Simulation summary

We ran DFT (r2SCAN) on Ga4AlInN6 in Cmmm (+1.6% uniaxial strain along [001]) (remark: without LO-TO splitting) and found that its maximum zone-center phonon frequency (no LO-TO splitting) is 706 cm^-1. When V<sub>4</sub>Zr in I4/m is calculated with DFT (r2SCAN), the density is 6.420 g/cm3, the ⟨d<sub>NN</sub>⟩ is 2.623 Å, the cell length a is 7.061 Å, the c-axis length is 3.061 Å and the average nearest-neighbor distance at the 14-coordinate V site is 2.882 Å. When Zr<sub>4</sub>CrN<sub>5</sub> in R-3m is calculated with DFT (r2SCAN), the mean density of states in a window of roughly ±0.2 eV centred on E<sub>F</sub> is 0.290 states/eV per atom, the spin polarisation in the vicinity of the Fermi level is -18.41 % and the largest atomic spin magnetic moment is 2.567 μB. When La<sub>4</sub>SnSe<sub>3</sub> in I4/mmm (uniaxially strained by -2.25% along [110]) is calculated with AM05, the calculated energy band gap is 0.00 eV.